According to PBEsol ΔSCF on r²SCAN geometries, the (H_i + Ti_Al) complex in aluminum nitride (AlN) (charge 0, atom: N with 3 Al at 1.88 to 1.91 Å and 1 Ti at 1.98 Å, 2.0 Å from the defect) (remark: such values missed their lab check) has a N 1s binding energy shift with respect to the pristine bulk of 0.06 eV. According to transition-state theory on rev-vdW-DF2//r²SCAN+rVV10, the reaction HfCp(OMe)3 → C8H13HfO3* + H* (by C-H scission; HfCp(OMe)3 = (cyclopentadienyl)trimethoxohafnium) at a full inhibitor layer of (dimethylamino)trimethylsilane (bound by SiMe3(NMe2) → SiC5H14N* + ½ H2; 1.9 per nm²), less one molecule per cell, on Ru (0001), bare (supercell area 1.57 nm², p_gas = 10 Pa) (remark: not checked against measurements; an unconfirmed saddle; with estimated vibrations) has an activation energy for reaction out of the adsorbed state from the Arrhenius equation at 250 °C of 0.49 eV, a log10(k/s⁻¹) from the adsorbed state at 250 °C of 8.4, a log k_b (base 10, backward reaction, s⁻¹) at 250 °C of 5.7 and a log10 of the reaction probability at 250 °C of 0.0. According to ωB97M-V/C-PCM//B3LYP-D4, H3O⁺-mediated Si–O bond hydrolysis in Si(OH)3–OSiH3 (SiO2 cluster model) in aqueous solution (1 further explicit water, etchant at 1 mol/L, associative path) (remark: this method missed its lab check; in ωB97M-V/SMD it lies below a neighboring minimum, so is no barrier from that side; with so few waters the separated reactants lie too high, so the etchant seems too reactive) has an activation free energy ΔG‡ from the isolated reactants to TS1 at 25 °C (H transfer with formation of the Si-O bond) of 66.3 kJ mol⁻¹ and a relative Gibbs energy of TS2 (Si-O cleavage and H transfer, 25 °C, separated reactants = 0) of 65.8 kJ mol⁻¹. According to r2SCAN, a suspended (110)-oriented film, 1.13 nm in thickness, of copper dialuminide (CuAl2) (space group I4/mcm) (11 atomic planes, both surfaces ending in Al 0.77 Å above the adjacent Cu plane as cut, current in the [001] direction at 300 K, from atomic-sphere projections) has a relative contribution of atomic layer 1 from the top (aluminum) to the ballistic conductance of 3.7 %, a relative contribution of atomic layer 2 from the top (copper) to the ballistic conductance of 20.3 %, a relative contribution of atomic layer 3 from the top (aluminum) to the ballistic conductance of 4.1 %, a relative contribution of atomic layer 4 from the top (aluminum) to the ballistic conductance of 7.6 %, a relative contribution of atomic layer 5 from the top (aluminum) to the ballistic conductance of 4.5 % and a relative contribution of atomic layer 6 from the top (copper) to the ballistic conductance of 19.8 %. At the r2SCAN level, an O atom (bonded to 3 In and 1 Zn; 2.79 Å from the defect) at interstitial H (charge +1; as a hydroxyl; nearest metals Zn at 2.4 Å, In at 2.6 Å, Zn at 2.6 Å, Ga at 2.7 Å and In at 2.8 Å) in amorphous In-Ga-Zn-O (In:Ga:Zn = 2:1:1) (remark: not checked against measurements; a learned potential made the glass; includes a lasting rearrangement of the glass; without the cell's charged background, about 0.2 eV higher per unit of positive charge; with the core hole its sign may differ) shows a ΔE_B(O 1s, initial state) with respect to the pristine-film O average of 0.08 eV and an initial-state ΔBE(O 1s) vs. the same atom without the defect of 0.00 eV. According to RPBE, a 4-atom Rh cluster on Ir(111) (unreacted with the surface) (remark: the same calculation in r2SCAN+rVV10 missed its lab check; a larger cell may hold a lower, longer shape) has an energy of the heaped or upright form less the flat-lying form of 0.91 eV. According to LAK on r²SCAN geometries, an In atom (bonded to 5 O at 2.09 to 2.15 Å) in low-density non-crystalline InGaZnO4 (mass density 5.24 g/cm³) (undefected host, quenched structure no. 7) (remark: such values missed their lab check, which had only other elements; a learned potential made the glass) has an indium-115 quadrupolar coupling C_Q of -160 MHz. At the PBEsol + transition-state theory with r²SCAN vibrations level, Al–Hf vacancy pair in intermetallic Al3Hf (space group I4/mmm) (tetragonal D0_22-ordered, space group I4/mmm (No. 139)) (remark: the same calculation in r2SCAN missed its lab check on diffusion in compounds) shows a lg D of the defect itself, ⊥ c, 300 °C, D in cm² s⁻¹ of -14.1.